First-principles data

Formula  Method  Remark  Energy of a surface-bond-breaking form relative to the ground-state intact form [eV]
cluster of 4 Ru atoms on a single layer of 1T-HfS2  r²SCAN+rVV10  this method missed its lab check; reactions weren't searched for, so a lower one may exist  -0.42
Rh_4 cluster on Ru(0001) with a 1/4 ML (2×2) O overlayer in hcp hollow sites  r²SCAN+rVV10  the slab's magnetism may be an artefact; this method missed its lab check; reactions weren't searched for, so a lower one may exist  -0.92
2-atom W cluster on TiN(111), with a full layer of O in the places of the next N, and H on one O in three  r²SCAN+rVV10  an idealized termination; this method missed its lab check; reactions weren't searched for, so a lower one may exist  -3.26
In_5 on H-terminated Si(100)-(2×1), one H per dimer atom  r²SCAN+rVV10  this method missed its lab check; reactions weren't searched for, so a lower one may exist  -0.34
a 2-atom W cluster on α-cristobalite SiO2(101) with 4.9 F per nm²  r²SCAN+rVV10  this method missed its lab check; reactions weren't searched for, so a lower one may exist  -0.76
supported Al_6 cluster on hydroxylated α-Al2O3(0001) at a bridging-OH density of 15.3 nm⁻²  r²SCAN+rVV10  this method missed its lab check; reactions weren't searched for, so a lower one may exist  -1.19
cluster of 4 Ta atoms on Al(111)  r²SCAN+rVV10  this method missed its lab check; reactions weren't searched for, so a lower one may exist  -0.37